Computed values

Ga3Co4Ta [I4/mmm] by r2SCAN -> modulus of elasticity in shear 98 GPa, modulus of elasticity 252 GPa
Ge2Si2IBr [P3m1] by rev-vdW-DF2 -> enthalpy of formation -0.18 eV/atom